formula; symmetry; case; theory; remark; isotropic part of the ⁸⁹Y hyperfine tensor [MHz]; axial component b of the ⁸⁹Y hyperfine tensor (where A∥ = a + 2b) [MHz]
cubic Y2O3; -; nickel replacing yttrium (Ni_Y), charge 0, spin 1/2, on the Y site with 6 O at a mean 2.28 Å, about Ci symmetry, nucleus: Y with 6 O at 2.24 to 2.34 Å, 3.4 Å from the atom with the most spin, mean of 2 alike; r2SCAN on HSE06 geometries; "hardly checked against measurements for such a metal; the isotropic part lacks core polarization"; -0.76; 0.14
baddeleyite (ZrO2); -; lanthanum-yttrium pair (La_Zr–Y_Zr), charge -1, spin 1/2, about C1 symmetry, nucleus: Y with 7 O at 2.16 to 2.48 Å, part of the defect, 2.17 Å from the atom with the most spin; r2SCAN on HSE06 geometries; "this charge is never the stable one; the isotropic part lacks core polarization"; 6.46; -0.53
monoclinic HfO2; P21/c; indium-yttrium pair (In_Hf–Y_Hf), charge -1, spin 1/2, about C1 symmetry, nucleus: Y with 7 O at 2.17 to 2.34 Å, part of the defect, 4.3 Å from the atom with the most spin; HSE06; "this charge is never the stable one; the isotropic part lacks core polarization"; -1.50; -0.52
quartz-type GeO2; -; phosphorus-yttrium pair (P_Ge–Y_Ge), charge +1, spin 1/2, about C1 symmetry, nucleus: Y with 6 O at 2.04 to 3.00 Å, part of the defect, 2.48 Å from the atom with the most spin; HSE06; "a lower, rearranged state exists; the isotropic part lacks core polarization"; 4.90; 0.05